Simulation summary

At the ωB97M-V//ωB97X-D3(BJ) level, gaseous CoCl2(NCMe) (name: (acetonitrile)dichlorocobalt) shows a ground-state spin multiplicity (2S + 1) of 4.